B-tantalum(V) oxide [No. 15] / HSE / calculated band gap: 4.73 eV [experiment: Ta2O5 (phase not stated): band gap = 4.0 eV]
Ag2Cs2Te4Ti [No. 132] / HSE / calculated band gap: 1.54 eV
B4N4O2Ti [No. 2] / HSE / calculated band gap: 1.76 eV
As5Ho3O12 [No. 146] / HSE (remark: 4f levels left out) / calculated band gap: 4.89 eV
SrCa2CdO4 [R-3m] / HSE / calculated band gap: 4.01 eV
La6O6Se3Te2Zn2 [No. 119] / HSEsol / calculated band gap: 2.28 eV
BaPbHfTiO6 [R3m] / r²SCAN / calculated band gap: 3.08 eV
Y3BO6 (yttrium oxyborate) [No. 62] / HSE / calculated band gap: 6.29 eV
Ag2RbSSe3V [No. 5] / G0W0 with spin-orbit coupling / calculated band gap: 1.64 eV
MgO8V4 [No. 44] / HSE / calculated band gap: 2.11 eV
Ga7NbO12 [No. 2] / HSE / calculated band gap: 0.70 eV
AgLiS3Si [No. 20] / HSE / calculated band gap: 3.30 eV
Al4La3O12Sr [No. 123] / r2SCANh / calculated band gap: 0.00 eV
ordered In0.5Ga0.5As [No. 122] / HSE / calculated band gap: 0.78 eV [experiment: In0.5Ga0.5As (alloy, F-43m): band gap = 0.81 eV]
HfO6Rb2Sc2 [No. 193] / HSE / calculated band gap: 5.68 eV
Cu2SeSnTe3Zn [No. 8] / HSE / calculated band gap: 0.40 eV